Computed values

the Si supercell with 2 Si removed and 1 N and 2 O inserted (q = −1, structure 899939) was studied in PBEsol, where its total energy change from the initial state equals -0.32 eV.